the gas-phase silylation Rh(cod)Cp + SiH4 → Rh(SiH3)(cod) + CpH (cod: 1,5-cyclooctadiene) was studied in r2SCAN-D4//ωB97X-D3(BJ) (remark: not checked against measurements; one step's saddle wasn't found in DFT), where its TS enthalpy at 298 K relative to separated reactants (singlet pathway, step 2 of 2) equals 115.2 kJ mol⁻¹.
An In atom (bonded to 5 O at 2.05 to 2.13 Å) in amorphous In-Ga-Zn oxide (In:Ga:Zn = 1:1:2) (defect-free, quenched sample 5) was studied in r2SCAN with semicore states (remark: such values missed their lab check, which had only other elements; a learned potential made the glass), where its QCC C_Q for In-115 equals -200 MHz.